Simulation summary

RPBE predicts that H diffusion along the Mo(110)/Ti(0001) coincidence interface (15:14 lattice match, 0.4° rotation, strains of 1.4% and -0.6% in Ti) (remark: the same calculation in r2SCAN missed its lab check; an idealized interface; the defect probably lies lower away from the interface; a lower structure of the clean boundary exists) has an energy of the interstitial H above the most stable state of H there of 0.00 eV.